Calculated properties

| Formula | Case | Method | Remark | Passivation reaction energy (negative if exothermic) exchanging atoms with O2 molecules and H2 molecules (Fermi level at mid-gap of Si) [eV] | H2O passivation energy E_pass with 1/2 H2 evolved (EF = Ev + Eg/2 of Si, exothermic if negative) [eV] |
|---|---|---|---|---|---|
| Si dangling bond (backed by three Si) with added OH near the interface of nitrided SiO2 on Si(001) | 1.4 Å from interface 1 on the Si side | HISS | one site in one model; the site was built around H, so may be tight; a lower structure may be missing; not checked against measurements | -4.49 | -1.73 |
| a Si dangling bond (backed by two N and one O) with added OH near the interface of Si4O5N2 on Si(001) | 4.1 Å into the amorphous Si4O5N2 from interface 1 | HISS | one site in one model; the site was built around H, so may be tight; a lower structure may be missing; not checked against measurements | -4.01 | -1.25 |